## Sc₂Ti₂BiSb (space group Cmmm)
MACE-MPA-0 (machine-learned potential) results
highest phonon frequency at q = 0 for the cell used in the calculation: 203.1 cm-1
energy relative to the I4mm ordering: 2.167 meV per atom